Simulation summary

Within r2SCAN+rVV10, the cesium calcium chloride Cs3Ca2Cl7 (#139) is found to have a formation energy of -2.63 eV/atom.
Cu2SrSiSe4 (#5) was studied in r2SCANh, where its formation energy equals -0.90 eV/atom.
the lutetium niobium oxide LuNb3O6 (#182) was studied in r²SCAN, where its formation energy equals -2.97 eV/atom.
Zr5HgC4 (P-3m1) was studied in r²SCAN, where its formation energy equals -0.86 eV/atom.
the scandium hafnium titanium nitride ScHf2Ti6N11 (#2) was studied in r²SCAN, where its formation energy equals -1.80 eV/atom.
Mn4Fe4Si7 (I4/mmm) was studied in r²SCAN, where its formation energy equals -0.22 eV/atom.
Within r2SCAN+rVV10, the nickel indium tungsten telluride Ni14In7WTe14 (#176) is found to have a formation energy of -0.20 eV/atom.
the indium aluminum nitride InAl2N3 (#186) was studied in r2SCAN+rVV10, where its formation energy equals -1.06 eV/atom.
Within r2SCAN+rVV10, TlO(OH) (Pnma) is found to have a formation energy of -0.93 eV/atom.
Within r2SCAN+rVV10, hafnium carbodiimide (#60) is found to have a formation energy of -0.65 eV/atom.
Within r2SCAN+rVV10, the vanadium gallium germanide VGaGe (#43) is found to have a formation energy of -0.21 eV/atom.
NiCuZn2 (P4/mmm) was studied in r²SCAN, where its formation energy equals -0.17 eV/atom.
Within r²SCAN, Nb3C2As (#194) is found to have a formation energy of -0.65 eV/atom.
the molybdenum oxide Mo17O24 (#148) was studied in r2SCAN+U, where its formation energy equals -1.73 eV/atom.
Al7Ga6MoSb6As7Cl (#146) was studied in r2SCAN+rVV10, where its formation energy equals -0.22 eV/atom.
Within r2SCAN+rVV10, the potassium beryllium iodide KBe6I13 (#148) is found to have a formation energy of -0.67 eV/atom.
Within r2SCAN+rVV10, Mn4SnBi3 intermetallic (#194) is found to have a formation energy of -0.04 eV/atom.
Within r2SCAN+rVV10, Cu2HgGeTe2Se2 (C2) is found to have a formation energy of -0.20 eV/atom.
Within r2SCAN+rVV10, Zr2Si2Te3Se4 (#2) is found to have a formation energy of -0.86 eV/atom.
LaTa3W3MoS14 (P63/m) was studied in r2SCAN+rVV10, where its formation energy equals -1.22 eV/atom.
Ni2ScTe4 (P-3m1) was studied in r2SCAN+rVV10, where its formation energy equals -0.51 eV/atom.
Within r²SCAN, Co8NiCu6 intermetallic (#164) is found to have a formation energy of 0.01 eV/atom.
Within r2SCAN+rVV10, the cadmium beryllium telluride Cd3BeTe4 (#121) is found to have a formation energy of -0.49 eV/atom.
Within r2SCAN+rVV10, K2MgIr8Al5Ge2 (I4/mmm) is found to have a formation energy of -0.68 eV/atom.
Within r²SCAN, Si5O4N4 (#29) is found to have a formation energy of -2.10 eV/atom.
Within r²SCAN, CoGa3B4O12 (#155) is found to have a formation energy of -2.23 eV/atom.
Within HSE06, rock salt strontium oxide (#225) is found to have a formation energy of -2.76 eV/atom. As measured, it has a formation enthalpy of -141.2 kcal/mol (heat of oxidation per mole of metal).
Ti2SbN (#63) was studied in r²SCAN, where its formation energy equals -1.17 eV/atom.
wurtzite-derived MoZn3N4 was studied in HSE06, where its formation energy equals -0.23 eV/atom.
Within PBEsol, Zr5In4 intermetallic (#139) is found to have a formation energy of -0.29 eV/atom.
Within r²SCAN, MoVZn2RbO8 (#14) is found to have a formation energy of -2.14 eV/atom.
AgVF6 (C2/m) was studied in r²SCAN, where its formation energy equals -2.55 eV/atom.